Calculated properties

Compound & Space group & Functional & Result \\
\hline
tetragonal La2Fe2Al & P4/mbm & r²SCAN with spin–orbit coupling & orbital moments (spins along c, La) -0.012 μB; orbital moments (spins along c, Fe) 0.043 μB; orbital moments (spins along c, Al) -0.006 μB; orbital moments (spins along a, La) -0.013 μB; orbital moments (spins along a, Fe) 0.046 μB; orbital moments (spins along a, Al) -0.002 μB \\
Ca2CoRuO6 & P-1 & r²SCAN+U & nearest neighbours (Co–O) 1.89 Å; nearest neighbours (Ru–O) 1.94 Å; nearest neighbours (Ca–O) 2.29 Å \\